## In₂B₂As₃P (Fmm2)
PET-OMat-S (machine-learned potential) results
Hill-averaged shear modulus GH: 35.63 GPa
polycrystalline Young's modulus (Hill): 92.77 GPa
VRH Poisson's ratio: 0.302
Vickers hardness (empirical model): 5.381 GPa
polycrystalline P-wave velocity: 4.899 km/s
transverse wave speed cT in a polycrystalline solid: 2.611 km/s

## Hf2OsIn (P4/mmm)
PET-OMat-S (machine-learned potential) results
Hill-averaged shear modulus GH: 42.11 GPa
polycrystalline Young's modulus (Hill): 113.6 GPa
c11: 236.2 GPa
c12: 89.28 GPa
c13: 93.09 GPa
c33: 140.1 GPa

## Hf₃Ge₂SiN₈ (R3m)
SevenNet-0 (machine-learned potential) results
Hill-averaged shear modulus GH: 101.0 GPa
polycrystalline Young's modulus (Hill): 263.6 GPa
c11: 349.4 GPa
c12: 153.1 GPa
c13: 156.6 GPa
c33: 392.2 GPa

## NiRu7 (Fm-3m)
GFN1-xTB (tight binding) results
Hill-averaged shear modulus GH: 120.4 GPa
polycrystalline Young's modulus (Hill): 298.4 GPa
c11: 312.5 GPa
c12: 129.4 GPa
c44: 144.7 GPa
VRH Poisson's ratio: 0.239

## VMnIr₂ (P4/mmm)
MACE-MPA-0 (machine-learned potential) results
Hill-averaged shear modulus GH: 156.4 GPa
polycrystalline Young's modulus (Hill): 384.9 GPa
c11: 370.6 GPa
c12: 149.3 GPa
c13: 165.0 GPa
c33: 456.9 GPa

## Ca2CdAsSb (Cmc21)
PET-OMat-S (machine-learned potential) results
Hill-averaged shear modulus GH: 20.87 GPa
polycrystalline Young's modulus (Hill): 52.61 GPa
VRH Poisson's ratio: 0.261
polycrystalline P-wave velocity: 3.760 km/s
transverse wave speed cT in a polycrystalline solid: 2.140 km/s
elastic-constant Debye temperature TD: 232.2 K

## CoPtNi₆ (P-6m2)
EAM (force field) results
Hill-averaged shear modulus GH: 70.55 GPa
polycrystalline Young's modulus (Hill): 188.1 GPa
c11: 306.4 GPa
c12: 166.7 GPa
c13: 113.5 GPa
c33: 299.8 GPa

## WRhNi₂ (P4/mmm)
PET-OMat-S (machine-learned potential) results
Hill-averaged shear modulus GH: 76.39 GPa
polycrystalline Young's modulus (Hill): 206.8 GPa
c11: 331.5 GPa
c12: 205.6 GPa
c13: 192.4 GPa
c33: 286.6 GPa

## Pd₇Hg (Fm-3m)
PET-MAD-S 1.6 (machine-learned potential) results
Hill-averaged shear modulus GH: 42.52 GPa
polycrystalline Young's modulus (Hill): 117.1 GPa
c11: 191.3 GPa
c12: 142.4 GPa
c44: 61.55 GPa
VRH Poisson's ratio: 0.377

## CaZnGa₃ (I-4m2)
PET-MAD-S 1.6 (machine-learned potential) results
Hill-averaged shear modulus GH: 30.88 GPa
polycrystalline Young's modulus (Hill): 78.90 GPa
c11: 106.2 GPa
c12: 27.79 GPa
c13: 34.79 GPa
c33: 128.4 GPa

## Hf₅Al₂N₃ (R-3m)
PET-MAD-S 1.6 (machine-learned potential) results
Hill-averaged shear modulus GH: 117.8 GPa
polycrystalline Young's modulus (Hill): 283.8 GPa
c11: 308.1 GPa
c12: 72.55 GPa
c13: 102.2 GPa
c33: 269.5 GPa

## Cr₃Te₂Se₂ (C2/m)
PET-OMat-S (machine-learned potential) results
Hill-averaged shear modulus GH: 22.01 GPa
polycrystalline Young's modulus (Hill): 56.67 GPa
VRH Poisson's ratio: 0.287
polycrystalline P-wave velocity: 3.533 km/s
transverse wave speed cT in a polycrystalline solid: 1.930 km/s
elastic-constant Debye temperature TD: 225.8 K

## Fe₃Co₂PdNi₆ (Pm)
EAM (force field) results
Hill-averaged shear modulus GH: 57.08 GPa
polycrystalline Young's modulus (Hill): 152.4 GPa
VRH Poisson's ratio: 0.335
polycrystalline P-wave velocity: 5.069 km/s
transverse wave speed cT in a polycrystalline solid: 2.525 km/s
elastic-constant Debye temperature TD: 373.7 K

## ordered Hg₀.₅Cd₀.₅Se₀.₅Te₀.₅ (P3m1)
Stillinger-Weber (force field) results
Hill-averaged shear modulus GH: 19.75 GPa
polycrystalline Young's modulus (Hill): 51.94 GPa
c11: 74.54 GPa
c12: 34.36 GPa
c13: 31.32 GPa
c33: 78.45 GPa

## LuAuAg (I4mm)
MACE-MPA-0 (machine-learned potential) results
Hill-averaged shear modulus GH: 43.28 GPa
polycrystalline Young's modulus (Hill): 113.2 GPa
c11: 128.2 GPa
c12: 80.20 GPa
c13: 70.02 GPa
c33: 196.4 GPa

## MnWCr₁₀ (P-1)
PET-OMat-S (machine-learned potential) results
Hill-averaged shear modulus GH: 113.9 GPa
polycrystalline Young's modulus (Hill): 287.0 GPa
VRH Poisson's ratio: 0.260
polycrystalline P-wave velocity: 6.327 km/s
transverse wave speed cT in a polycrystalline solid: 3.603 km/s
elastic-constant Debye temperature TD: 521.3 K